Relaxed structures from a DFT study of a free-standing (001) film of 8 cation layers cut from tetragonal (P42/nmc) HfO2; indexed on a 3.6 × 3.6 × 5.2 Å cell, with 2 H2O taken up on each face per 25 Å² cell

They can include metastable forms, forms that only their symmetry keeps from distorting, and reference structures, such as a clean host or a free molecule. Many lattices were held, and may come from another functional. Learned potentials proposed many of the starting structures, and made any amorphous part.

A film (8 H, 16 Hf and 36 O atoms), relaxed in r2SCAN+rVV10:
60
Lattice="5.0421 0 0 0 5.0421 0 0 0 35.5" pbc="T T F"
H 3.845 1.281 6.993
H 3.709 3.801 6.994
H 2.266 2.382 7.716
H 0.245 4.903 7.715
O 4.129 0.926 7.839
O 3.425 3.447 7.84
O 1.618 1.67 7.94
O 0.893 4.191 7.939
Hf 2.481 0.043 9.055
Hf 0.03 2.564 9.055
O 1.083 1.145 10.314
O 3.616 1.433 10.253
O 1.428 3.666 10.313
O 3.937 3.954 10.254
Hf 2.519 2.51 11.583
Hf 5.033 5.031 11.583
O 3.973 1.21 12.844
O 3.578 3.731 12.847
O 1.456 1.314 12.869
O 1.052 3.834 12.866
Hf 5.037 2.513 14.107
Hf 2.513 5.033 14.107
O 1.047 1.231 15.373
O 3.569 1.281 15.361
O 1.461 3.752 15.371
O 3.981 3.802 15.363
Hf 2.514 2.512 16.639
Hf 5.035 5.033 16.639
O 1.466 1.256 17.908
O 3.987 1.252 17.9
O 1.041 3.776 17.904
O 3.563 3.772 17.903
Hf 5.035 2.512 19.167
Hf 2.514 5.033 19.167
O 3.566 1.237 20.435
O 1.045 1.27 20.44
O 1.463 3.791 20.437
O 3.984 3.757 20.438
Hf 2.515 2.513 21.699
Hf 5.036 5.034 21.699
O 1.46 1.215 22.955
O 3.981 1.293 22.95
O 1.049 3.735 22.951
O 3.569 3.813 22.954
Hf 5.036 2.514 24.224
Hf 2.515 5.035 24.224
O 3.588 1.151 25.515
O 1.067 1.356 25.518
O 3.962 3.672 25.517
O 1.441 3.877 25.515
Hf 2.514 2.514 26.753
Hf 5.035 5.035 26.754
O 1.548 1.009 27.986
O 4.069 1.497 27.984
O 0.96 3.53 27.984
O 3.481 4.018 27.986
H 3.471 0.939 28.506
H 0.95 1.568 28.507
H 4.079 3.459 28.507
H 1.558 4.089 28.506

A film (8 H, 16 Hf and 36 O atoms), relaxed in r2SCAN+rVV10:
60
Lattice="5.0421 0 0 0 5.0421 0 0 0 35.8" pbc="T T F"
H 3.817 1.276 7.001
H 3.724 3.797 7
H 2.248 2.379 7.704
H 0.251 4.9 7.706
O 4.11 0.9 7.835
O 3.431 3.421 7.833
O 1.601 1.669 7.934
O 0.898 4.189 7.935
Hf 2.475 0.033 9.052
Hf 0.024 2.554 9.052
O 1.124 1.093 10.309
O 3.655 1.464 10.257
O 1.375 3.615 10.312
O 3.887 3.986 10.254
Hf 2.517 2.512 11.58
Hf 5.026 5.032 11.581
O 3.811 1.056 12.845
O 3.733 3.577 12.841
O 1.296 1.463 12.858
O 1.204 3.984 12.862
Hf 2.508 0.001 14.104
Hf 5.035 2.522 14.105
O 1.233 1.052 15.366
O 3.755 1.467 15.366
O 1.267 3.573 15.372
O 3.79 3.989 15.36
Hf 2.512 2.519 16.637
Hf 5.032 5.04 16.636
O 3.768 1.048 17.902
O 1.246 1.471 17.896
O 3.777 3.569 17.896
O 1.254 3.992 17.902
Hf 5.032 2.52 19.164
Hf 2.511 5.041 19.164
O 1.275 1.054 20.431
O 3.798 1.468 20.442
O 1.225 3.575 20.436
O 3.747 3.989 20.437
Hf 5.035 0.002 21.695
Hf 2.508 2.524 21.696
O 1.199 1.464 22.937
O 1.302 3.985 22.941
O 3.728 1.06 22.958
O 3.816 3.581 22.955
Hf 5.027 2.513 24.22
Hf 2.517 5.035 24.22
O 1.377 1.097 25.489
O 3.889 1.467 25.546
O 1.123 3.618 25.491
O 3.654 3.987 25.544
Hf 0.025 0.036 26.749
Hf 2.475 2.557 26.749
O 0.899 1.671 27.866
O 1.602 4.192 27.866
O 3.432 0.903 27.967
O 4.111 3.424 27.966
H 0.251 2.382 28.095
H 2.249 4.903 28.096
H 3.724 1.279 28.8
H 3.818 3.8 28.799

A film (8 H, 16 Hf and 36 O atoms), relaxed in r2SCAN+rVV10:
60
Lattice="5.0421 0 0 0 5.0421 0 0 0 37" pbc="T T F"
H 0.957 3.865 6.987
H 3.329 1.078 7.334
O 0.808 2.958 7.279
H 1.698 2.543 7.469
O 3.012 1.63 8.058
O 3.623 4.186 8.314
H 4.865 0.151 8.46
O 0.573 0.79 8.621
Hf 4.587 2.682 9.188
Hf 2.339 0.123 9.55
O 1.292 3.358 9.986
O 3.681 1.409 10.586
O 3.621 3.912 10.849
O 1.297 0.849 11.296
Hf 2.259 2.657 11.828
Hf 4.632 0.159 12.169
O 0.584 3.389 12.682
O 3.255 1.421 13.204
O 3.266 3.938 13.42
O 0.578 0.875 13.906
Hf 4.623 2.684 14.447
Hf 2.281 0.164 14.774
O 1.273 3.403 15.31
O 3.641 1.427 15.818
O 3.632 3.948 16.032
O 1.27 0.893 16.496
Hf 2.254 2.682 17.061
Hf 4.642 0.173 17.388
O 0.582 3.448 17.927
O 3.276 1.412 18.419
O 3.235 3.932 18.654
O 0.69 1.026 19.065
Hf 4.589 2.656 19.654
Hf 2.28 0.168 20.015
O 0.873 3.825 20.585
O 3.819 1.226 21.026
O 3.446 3.72 21.293
O 1.433 1.018 21.762
Hf 4.954 4.784 22.274
Hf 2.734 2.279 22.677
O 1.181 3.512 23.176
O 4.285 1.199 23.647
O 3.83 3.755 23.948
O 1.924 1.468 24.482
Hf 0.326 2.668 24.926
Hf 3.169 0.149 25.343
O 1.567 3.998 25.799
O 4.722 1.2 26.283
O 4.236 3.675 26.6
O 2.405 0.897 27.209
Hf 0.757 4.781 27.588
Hf 3.554 2.334 28.016
O 1.904 3.38 28.467
H 0.945 2.169 28.713
O 0.287 1.413 28.848
O 4.437 3.99 29.176
H 3.419 0.28 29.802
O 2.992 1.165 29.94
H 4.984 3.718 29.92
H 2.037 1.022 30.013
